Simulation summary

## amorphous AlKCaSiOx (Al:K:Ca:Si = 38:25:21:16)
r2SCAN+rVV10 results
remark: a learned potential made the glass; this method failed its lab check; its conductivities tend to be low
AF thermal conductivity at 100 K: 0.425 W m⁻¹ K⁻¹
AF thermal conductivity at 150 K: 0.566 W m⁻¹ K⁻¹
AF thermal conductivity at 200 K: 0.657 W m⁻¹ K⁻¹
AF thermal conductivity at 250 K: 0.718 W m⁻¹ K⁻¹
AF thermal conductivity at 400 K: 0.816 W m⁻¹ K⁻¹
AF thermal conductivity at 500 K: 0.847 W m⁻¹ K⁻¹